r2SCAN+rVV10 predicts that Pmc21 AlInN2(110) [wurtzite (10-10)] on Pnma Ca2GeO4(100) has a W<sub>sep</sub> of 2.09 J/m2, a shortest nearest-neighbour distance across the interface of 1.91 Å and an interfacial dipole of 2.47 eV.
r2SCAN+rVV10 gives rhombohedral ZnPtF<sub>6</sub>(01-12) deposited on tetragonal CdAs<sub>2</sub>(100) a W<sub>sep</sub> of 0.36 J/m2, a shortest nearest-neighbour distance across the interface of 2.24 Å and an interfacial dipole of 2.14 eV.
r2SCAN+rVV10 predicts that WC-type MoP(10-11) deposited on cubic YPt<sub>3</sub>(100) has a W<sub>sep</sub> of 4.15 J/m2, a shortest nearest-neighbour distance across the interface of 2.31 Å and a V<sub>CPD</sub> of -1.10 eV.
r2SCAN+rVV10 predicts that Fm-3m Ac(111) on C2/m TaAs2(100) has a W<sub>sep</sub> of 2.45 J/m2, a shortest nearest-neighbour distance across the interface of 2.84 Å and a V<sub>CPD</sub> of -1.80 eV.
r2SCAN+rVV10 gives tetragonal TiAl(110) deposited on orthorhombic CoB(210) a W<sub>sep</sub> of 4.30 J/m2, a shortest nearest-neighbour distance across the interface of 2.17 Å and a V<sub>CPD</sub> of -1.17 eV.
r2SCAN+rVV10 gives orthorhombic HfSi(001) deposited on trigonal CaCd<sub>2</sub>As<sub>2</sub>(0001) (remark: this method failed a lab check: work of separation) a W<sub>sep</sub> of 1.48 J/m2.
r2SCAN+rVV10 predicts that β-K<sub>2</sub>SO<sub>4</sub>(010) deposited on cubic InP(110) has a W<sub>sep</sub> of 0.53 J/m2, a shortest nearest-neighbour distance across the interface of 2.27 Å and an interfacial dipole of -1.27 eV.
r2SCAN+rVV10 predicts that P63/mmc Ru(10-10) on P2/c GdTaO4(001) (remark: this method failed a lab check: work of separation) has a W<sub>sep</sub> of 1.60 J/m2.